{"compound": "SiO2 on (110)-oriented Si", "system": "Si atom (bonded to 4 Si at 2.37 to 2.54 Å; 1.4 Å from the defect's centre; 0.3 Å into the Si from the interface) at an O vacancy (charge 0; 0.9 Å into the amorphous SiO2 from the interface) in a stack", "method": "r2SCAN ΔSCF on HSE06 geometries", "remark": "atoms' shifts narrowly missed their lab check; one small model of the interface; the frozen core made Si's shifts 12% too large in test molecules", "core-level Si 2p binding-energy shift (relative to the same atom without the defect) [eV]": -0.63}